Computed values

[LDA] MgAg2GeS4 (#82), (100)-oriented surface, 11.3 Å thick film (remark: doubtful: it includes the strain energy of another functional's geometry): surface formation energy = 0.7 J/m²
[LDA] Mg4Au5Al (#123), (110)-oriented surface, 9.2 Å thick film (remark: doubtful: it includes the strain energy of another functional's geometry): surface formation energy = 1.2 J/m²